Calculated properties

tetragonal Heusler FeRh2Sb, 121Sb nuclear gamma resonance (NGR) spectrum
functional: DFT (r2SCAN)
isomeric shift of Sb referred to InSb: 3.41 mm/s
antimony nuclear quadrupole coupling e²Qq: 1.24 mm/s
Vzz at the Sb nucleus: -2.82 ×10²¹ V/m²
asymmetry parameter η of the Sb EFG tensor: 0.00

Cs3InBi2 (Ibam)
functional: r2SCAN+rVV10 shifted to the HSE06 gap
calculated E_onset − Eg: 0.24 eV
optical absorption edge at 10 μm⁻¹ (direct transitions only): 1.56 eV
direct contribution to the absorption coefficient at 589 nm: 12 per μm
maximum theoretical PV efficiency for a 0.5-micrometer-thick absorber (direct absorption only): 20.4 %

monoclinic Ga2CuTe3I (#8)
functional: r2SCAN+rVV10
mean Bader charge on copper atoms: 0.24 e
mean Bader charge on gallium atoms: 0.72 e
mean Bader charge on tellurium atoms: -0.43 e
mean Bader charge on iodine atoms: -0.38 e

Ni2Cu6Au (R-3m)
functional: DFT (r2SCAN)
average Bader volume per Ni atom: 11.8 Å^3
average Bader volume per Cu atom: 11.2 Å^3
average Bader volume per Au atom: 17.4 Å^3